Simulation summary

Cu2HgSnTe4 in I-42m, no. 121, +0.75% shear deformation between [110] and [001] by r²SCAN -> mean NN distance 2.642 Å, minimum first-shell distance around Hg 2.847 Å, longest Hg bond length in the first coordination shell 2.847 Å